According to ωB97M-V/SMD//B3LYP-D4, the WO₂(OH)-NHWO₂OH + H₃O⁺ acid hydrolysis reaction (aq, W–N cleavage, cluster model of oxidized W nitride surface) (3 further explicit waters, etchant at 1 mol/L, hydrolysis) (remark: this method missed its lab check; the change with temperature is unreliable; the metal has fewer neighbors than in many solids, so may react far more easily than its film; the metal may hold too few waters; ωB97M-V's barriers on metals are below measured ones; forms with a further bridge, which can be much lower, were left out) has a Δ‡G at 80 °C (greatest increase from the reactants or any preceding local minimum) of 43.9 kJ/mol, a log₁₀(k_TST/s⁻¹) per bond (80 °C, [etchant] = 1 M) of 6.4, a Δ‡G at 160 °C (greatest increase from the reactants or any preceding local minimum) of 45.4 kJ/mol and a log₁₀(k_TST/s⁻¹) per bond (160 °C, [etchant] = 1 M) of 7.5. According to binary-encounter-Bethe (BEB) theory on G0W0 levels//ωB97X-D3(BJ), gaseous AlMe(NHtBu) (name: (tert-butylamido)(methyl)aluminium) (remark: not checked against measurements) has a total ionization cross section at an incident electron energy of 8 eV of 0.131 Å², a total ionization cross section at an incident electron energy of 10 eV of 0.711 Å², a total ionization cross section at an incident electron energy of 12 eV of 1.53 Å², a total ionization cross section at an incident electron energy of 15 eV of 3.83 Å², a total ionization cross section at an incident electron energy of 20 eV of 8.75 Å² and a total ionization cross section at an incident electron energy of 30 eV of 15.5 Å². According to ωB97M-V//ωB97X-D3(BJ), gaseous MgPhCl (name: chloro(phenyl)magnesium) has a C 2p character of the orbital vacated on vertical ionization of 99 % and a r_rms (ionized orbital, vertical ionization) of 1.8 angstrom. According to r2SCAN+rVV10//rev-vdW-DF2, the reaction RhF6* + H* → RhF5* + HF* on Si-terminated MnP-type RhSi(011) (axes b < a < c) precovered with 12.6 H per nm² (1.58 nm² cell) (remark: the same calculation in rev-vdW-DF2 missed its lab check on clean surfaces' barriers; the layer rearranges into a higher form than its reference, and a lower one may exist; only an estimate, as no saddle converged; the clean surface's value is doubtful) has a transition-state energy relative to that on the clean surface, both referenced to the gas phase of 1.85 eV.